Simulation summary

Within r2SCAN+rVV10, a single Rh adatom at an Si-substituted B-type step of Rh(111), with every second edge atom replaced by Si (remark: this method missed its lab check on barriers; the slab's magnetism may be an artefact; the added element's arrangement is assumed) is found to have a hop barrier on the terrace at the top of the step of 0.188 eV, a hopping activation energy along the base of the step of 1.022 eV, an Ea for step descent by hopping (initial state at the upper step edge) of 0.323 eV, an ES barrier for descent by hopping, E_saddle(step) − E_saddle(terrace) of -0.372 eV, an exchange barrier for interlayer transport down the step, measured from the upper-edge site of 0.241 eV and a ΔEES for the exchange mechanism, ETS(descent) − ETS(terrace) of -0.454 eV.
gaseous VO(OMe)2 (name: dimethoxooxovanadium) was studied in ωB97M-V without VV10//ωB97X-D3(BJ), where its molecular dipole moment equals 1.26 D.
The reaction [C6H5N]H* + HfCl4 → [C6H5N]HfCl3* + HCl at a full inhibitor layer of aniline (bound by aniline → C6H6N* + H*; 1.4 per nm²), less one molecule per cell, on amorphous SiO2 dried to 1.4 free OH per nm², with strained Si atoms exposed (lateral cell area: 1.45 nm²) was studied in r2SCAN+rVV10 (remark: not checked against measurements; one patch of a glass that a learned potential made; the slab has a lower form), where its energy of the adsorbed products relative to the separated reactants equals -0.05 eV and its reaction energy between isolated reactants and isolated products equals 0.38 eV.
the GeF3-GeH3 + CH3COOOH reaction (aqueous Ge-Ge oxidation, cluster model of Ge) (3 additional explicit water molecules, 1 M etchant, stepwise oxidation) was studied in ωB97M-V/SMD//B3LYP-D4 (remark: this method missed its lab check), where its free energy of the product complex with respect to the isolated reactants at 25 °C equals -376.3 kJ mol⁻¹.
Within PBE0-D3(BJ), the gas-phase reaction TaCl2(NMe2)3 → TaCl(NMe2)3 + Cl is found to have an interatomic distance from tantalum to the chlorine atom of the leaving ligand in the reactant of 2.428 Å, a total Wiberg-Mayer bond order to the leaving ligand of 0.66, a relaxed bond force constant k_relaxed for the bond that dissociates of 151 N/m, a Bader charge of the leaving ligand in the reactant of -0.70 e and a De (frozen fragment geometries) of 536 kJ mol⁻¹.
Within rev-vdW-DF2//r2SCAN+rVV10, the reaction Mn* + 2 Cl* + 2 CH4(g) → Mn vacancy + Mn(CH3)2(g) + 2 HCl(g) at a top Mn atom (originally bonded to 5 Cl) on (10-14) facet of MnCl2 (lateral cell area of 1.58 nm²) (remark: r2SCAN+rVV10 missed its lab check on which materials etch) is found to have a net reaction energy per atom removed of 6.63 eV.
Within ωB97M-V/C-PCM//B3LYP-D4, GeH2(SiH3)–SiH3 + H2O (aqueous Ge–Si cleavage assisted by HF, SiGe cluster model) (3 additional explicit water molecules, 1 M etchant, direct pathway without adduct formation) (remark: this method missed its lab check) is found to have a Gibbs free energy of association of the separated reactants into the reactant complex at 25 °C of 39.5 kJ mol⁻¹, a Gibbs energy of the transition state relative to the separated reactants (Si-F forms, Ge-O forms, Ge-Si breaks and H transfer, 25 °C) of 194.6 kJ/mol and a free energy of the product complex with respect to the isolated reactants at 25 °C of 38.1 kJ mol⁻¹.
Within r²SCAN, off-center C on the Mo site in Al8Mo3 (C2/m) (Wyckoff position 2a of Mo, monoclinic cell with β = 101°) (remark: not checked against measurements) is found to have a relative formation energy of C (most stable site = 0) under extreme Al-rich conditions, at which a native defect forms at no energy cost of 0.86 eV, a relative formation energy of C (most stable site = 0) under extreme Mo-rich conditions, at which a native defect forms at no energy cost of 3.64 eV and a relative formation energy of C (most stable site = 0) at chemical potentials midway between the two limits of 2.25 eV.
An O atom (neighbours Ga at 1.87 Å (which has 4 O), Ga at 1.88 Å (4 O), Zn at 2.10 Å (5 O)) in amorphous In-Ga-Zn oxide (In:Ga:Zn = 2:2:1) (defect-free, quenched sample 2, 1 eV broadening, energy scale calibrated to ZnO's measured peak) was studied in r2SCAN with half a core hole (remark: not checked against measurements; a learned potential made the glass), where its peak absorption cross section at the oxygen K edge (1st peak out of 3) equals 1.17 Mb, its oxygen K-edge photoabsorption cross section at peak 2 of 3 equals 1.11 Mb and its O K-edge absorption cross section at the 3rd of 3 peaks equals 0.84 Mb.
the reaction [Ti(OH)4(H2O)2] + H4SiO4 ⇌ [Ti(H3SiO4)(OH)3(H2O)2] + H2O in aqueous solution (ligand, in any protonation state: silicate) was studied in ωB97M-V/SMD//B3LYP-D4 with 12 explicit outer waters (remark: not checked against measurements, and ωB97M-V/SMD's mean absolute error on binding constants is 1.8 log units), where its log_10 K (25 °C) equals 2.9 and its standard Gibbs energy of reaction (ΔrG°) at 25 °C equals -16.7 kJ mol⁻¹.
Within LAK on r2SCAN geometries, an O atom (neighbours Ga at 1.89 Å (which has 5 O), In at 2.07 Å (5 O), In at 2.19 Å (5 O); 2.36 Å from the defect) at an O vacancy (charge +1; the missing O was bonded to 1 In and 2 Ga; nearest metals Ga at 1.8 Å, Ga at 1.9 Å, In at 2.0 Å, Ga at 3.0 Å and Ga at 3.3 Å) in amorphous ternary oxide containing indium and gallium in a mole ratio of 1 to 2 (remark: not checked against measurements; a learned potential made the glass; this form is never the stable one in HSE06) is found to have a ¹⁷O a_iso of -87.0 MHz, a ¹⁷O hyperfine coupling Axx (smallest-magnitude principal value) of -75.0 MHz, a principal value of A(¹⁷O) with the second-largest magnitude of -76.0 MHz and a largest-magnitude principal value of the ¹⁷O hyperfine tensor of -110 MHz.
CH3C(O)2CC(CH2)O on Mo(111) was studied in r2SCAN+rVV10//rev-vdW-DF2 (remark: the same calculation in rev-vdW-DF2 missed its lab check), where its E_form (ref. CH4(g), H2O(g), H2(g)) equals 2.69 eV.
Within r²SCAN, an O atom (neighbours Ga at 2.01 Å (which has 4 O), In at 2.14 Å (6 O), In at 2.23 Å (5 O), In at 2.35 Å (6 O); 2.87 Å from the defect) at an O vacancy (charge +1; the missing O was bonded to 1 In, 1 Ga and 1 Zn; nearest metals Ga at 1.8 Å, In at 2.3 Å, Zn at 2.6 Å, Ga at 3.4 Å and Zn at 3.5 Å) in amorphous In-Ga-Zn-O (In:Ga:Zn = 2:1:1) (remark: not checked against measurements; a learned potential made the glass; it may ionize in a larger cell; this form is never the stable one in HSE06) is found to have a ¹⁷O a_iso of -60.0 MHz, a ¹⁷O hyperfine coupling Axx (smallest-magnitude principal value) of -52.7 MHz, a principal value of A(¹⁷O) with the second-largest magnitude of -52.9 MHz and a largest-magnitude principal value of the ¹⁷O hyperfine tensor of -74.4 MHz.
Within r²SCAN, an O atom (bonded to 3 In and 1 Ga at 2.06 to 2.27 Å) in amorphous In-Ga-Zn-O (In:Ga:Zn = 10:1:1) (defect-free, melt-quenched sample 3) (remark: such values missed their lab check; a learned potential made the glass) is found to have a ¹⁷O quadrupole coupling C_Q (eQV_zz/h) of -2.63 MHz and an EFG asymmetry parameter η of 0.83.
hydrogen adatom layer on the aluminum-terminated Al3Ti(110) surface (simulation cell of 1.4 nm² in the surface plane) was studied in rev-vdW-DF2, where its work function of the adsorbate-covered surface at 0.7 per nm² equals 4.27 eV, its Δq_Bader per adsorbate (mean, negative for electron gain) at 0.7 nm⁻² equals -0.88 e, its work function of the adsorbate-covered surface at 4.3 per nm² equals 4.23 eV, its Δq_Bader per adsorbate (mean, negative for electron gain) at 4.3 nm⁻² equals -0.79 e, its work function of the adsorbate-covered surface at 6.4 per nm² equals 4.23 eV and its Δq_Bader per adsorbate (mean, negative for electron gain) at 6.4 nm⁻² equals -0.79 e.
Within r2SCAN + one-dimensional multiphonon theory with HSE06 coupling, a Zn-site vacancy (VZn) in InGaZnO4 (P2/m) (ordered cation arrangement, net magnetization 1 μB (q = -1), 0 μB (q = -2)) (remark: one charge is never the lowest (negative U); from an extrapolated curve; near or past the s-wave limit, so it only shows fast capture; such values missed their lab check badly, and real capture can be far faster) is found to have a direct multiphonon hole capture cross-section at room temperature, charge state -2 of 2.3e-13 cm².
the aqueous cleavage of the Zn-O bond of Zn(OH)(H2O)2-OZn(OH)(H2O)2 (a cluster model of an oxide of In, Ga, Zn or Sn, such as IGZO or ITO) by water (helped by NH3) (3 further explicit waters, etchant at 1 mol/L, hydrolysis) was studied in ωB97M-V/SMD//B3LYP-D4 (remark: this method missed its lab check; includes the metal's uptake of water; the metal may hold too few waters; forms with a further bridge, which can be much lower, were left out), where its Gibbs free energy of association of the separated reactants into the reactant complex at 25 °C equals -8.8 kJ mol⁻¹, its Gibbs energy of the activated complex for zinc–oxygen bond rupture minus that of the isolated reactants at 25 °C equals 25.9 kJ mol⁻¹ and its free energy of the product complex with respect to the isolated reactants at 25 °C equals 9.9 kJ mol⁻¹.
An In atom (with a share of the trapped electrons; neighbours O at 2.24, 2.24, 2.26, 2.26 and 2.30 Å; nearest metal In at 3.07 Å; 1.87 Å from the defect) at an O vacancy (charge 0; the missing O was bonded to 3 In; nearest metals In at 1.3 Å, In at 1.9 Å, In at 2.6 Å, In at 3.6 Å and Zn at 3.8 Å) in amorphous In-Ga-Zn-O (In:Ga:Zn = 3:1:2) was studied in LAK on r2SCAN geometries (remark: such values missed their lab check, which had only other elements; a learned potential made the glass), where its ¹¹⁵In NQCC (C_Q) equals -133 MHz and its EFG asymmetry parameter η equals 0.23.
Within r2SCAN+rVV10, ZrO2:Sr (Pca2₁, 3.12% cation-site substitution, 1.56% of O sites vacant for charge balance) (biaxially strained (-1%) (001) film, single Zr31SrO63 SQS, coherent polarization reversal by exchange of the polar and nonpolar spacer layers) is found to have an anion switching displacement relative to the cations (mean) of 0.553 Å and a path-averaged Z* per anion of -2.01 e.
the bcc Mo(110) / bcc W(110) junction (the lowest in energy of 3 small samples, listed from the bottom up, strained by up to 0.3%, close-packed rows parallel, with about 50% of the atoms exchanged at random between the two interfacial planes) was studied in GGA-PBEsol (remark: the same calculation in r2SCAN missed its lab check; the mixing is imposed, and needn't be stable), where its work of adhesion of tungsten on molybdenum, including the energy of demixing equals 6.75 J/m².
Within LAK + defect scattering theory, substitutional Re (ReTa) in Ta (Im-3m) is found to have a residual resistivity increase per at.% of defects, dilute limit of 1.55 μΩ cm per at.%.
Within ωB97M-V//ωB97X-D3(BJ), the gas-phase dissociation CuCp(N2)⁻ → Cu(N2)⁻ + Cp (remark: not checked against measurements; the ion is at best metastable) is found to have a dissociation energy at 0 K of 2.06 eV.
A Ga atom (bonded to 4 O; 2.97 Å from the defect) at an O vacancy (charge +2; the missing O was bonded to 2 Ga and 1 Zn; nearest metals Ga at 2.0 Å, Zn at 2.4 Å, Ga at 2.9 Å, Ga at 3.0 Å and Ga at 3.1 Å) in amorphous ternary oxide containing gallium and zinc in a mole ratio of 5 to 1 was studied in LAK on r2SCAN geometries (remark: such values missed their lab check; a learned potential made the glass; includes a lasting rearrangement of the glass), where its ⁷¹Ga quadrupolar coupling constant C_Q equals -18.1 MHz.
Within B2GP-PLYP-D3(BJ)//ωB97X-D3(BJ), gaseous SiCl(NH3)⁻ (triplet, in loosely held pieces, anion of: amminechlorosilicon) (remark: the singlet is spin-contaminated, so the true gap is probably about twice this) is found to have an electronic energy difference (singlet minus triplet) of 0.23 eV.
gaseous Rh(OAc) (name: (acetato)rhodium) was studied in binary-encounter-Bethe (BEB) theory on Hartree-Fock orbitals with an ωB97M-V threshold (remark: not checked against measurements; Hartree-Fock's electronic state may differ from DFT's), where its total electron ionization cross section at 10 eV equals 0.149 Å², its total electron ionization cross section at 12 eV equals 0.552 Å², its total electron ionization cross section at 15 eV equals 1.84 Å², its total electron ionization cross section at 20 eV equals 4.45 Å², its total electron ionization cross section at 30 eV equals 8.40 Å² and its total electron ionization cross section at 50 eV equals 11.9 Å².
SiH2Cl(ads) → SiHCl(ads) + H(ads) on Si-terminated PtSi(011) (axes b < a < c) was studied in RPBE//rev-vdW-DF2, where its intrinsic activation energy of the surface step, from the adsorbed reactant equals 0.69 eV.
Within LAK + Boltzmann transport with a constant mean free path, InBi (P4/nmm) (relaxed using the r2SCAN functional) (remark: not checked against measurements; without dispersion, so weakly bound layers or chains may lie too far apart) is found to have a Δρ⊥/ρ0 (orbital, averaged over three axes, Bλ = 100 T·nm) of 4.6 %, a Δρ⊥/ρ0 (orbital, averaged over three axes, Bλ = 1000 T·nm) of 110 %, an orbital Δρ/ρ (B ∥ I, three-axis average, Bℓ = 100 T nm) of 2.4 % and an orbital Δρ/ρ (B ∥ I, three-axis average, Bℓ = 1000 T nm) of 26 %.
Within ωB97M(2)//PBE0-D3(BJ), the gas-phase reaction In(NEt2)3 + H2O → In(NEt2)2(OH) + HNEt2 (remark: not checked against measurements; the saddle lies below the separated products; the reactants first form a complex; the barrier from the reactants' complex may be much higher) is found to have an enthalpy of activation at 298 K (one step, relative to separated reactants) of -50.5 kJ mol⁻¹.
Within LAK on r2SCAN geometries, an O atom (bonded to 4 In; 3.94 Å from the defect) at an O vacancy (charge 0; the missing O was bonded to 1 In and 2 Zn; nearest metals In at 1.7 Å, Zn at 1.7 Å, Zn at 2.6 Å, In at 3.5 Å and In at 3.6 Å) in amorphous ternary oxide containing indium and zinc in a mole ratio of 5 to 1 (remark: such values missed their lab check; a learned potential made the glass; the sign means little, as η is near 1) is found to have a ¹⁷O quadrupole coupling C_Q (eQV_zz/h) of -1.93 MHz.
Within rev-vdW-DF2//r2SCAN+rVV10, NF3 adsorbed on fluorinated α-Al2O3(0001), with 15.3 bridging F per nm² (coverage 0.73 per nm², intact) (remark: not checked against measurements) is found to have an adsorption energy (negative if bound) of -0.12 eV.
Within DD-RSH-CAM, Ti in an interstitial position (Ti(i)) in ordered Hf0.5Zr0.5O2 (Cmmm) is found to have a d_min(Ti–O), q = +4 of 1.86 Å, a d_min(Ti–O), q = +3 of 1.91 Å, a d_min(Ti–O), q = +2 of 1.96 Å, a d_min(Ti–O), q = +1 of 2.05 Å, a d_min(Ti–O), q = -1 of 2.12 Å and a d_min(Ti–O), q = -2 of 2.13 Å.
Ru growth on Ru(10-15) by thermal ALD with alternating pulses of Ru(acac)2(CO)2 and Si2H6 (doses: 10 Pa for 2 s then 100 Pa for 10 s, with 5 s purges, acac: acetylacetonate) was studied in a mean-field microkinetic model on r2SCAN+rVV10//rev-vdW-DF2 (worse than guessing on published processes) (remark: this model missed its lab check; every site acts as a step edge in the model; the precursor already loosens a ligand as it lands; the model has no sink for the precursor's carbon, so any that stays limits growth; saturation is unsure, as dense layers rebuild the surface; no growth of Ru, with solid SiO2 favoured; that may be false, as this functional puts deposition too far uphill), where its net number of Ru atoms deposited per unit area per cycle at 100 °C equals 0.00 atoms/nm².